Computed values

rhombohedral Ge1 Mg2 O6 Sn1 [R3] | GGA-PBEsol | lattice constant a 5.131 Å | cell length c 13.86 Å
tetragonal Ni2 Si2 Y1 [I4/mmm], substitutional silver impurity at the nickel site (AgNi), 1-in-10 replacement | GGA-PBE | ΔE_sub 1.5 eV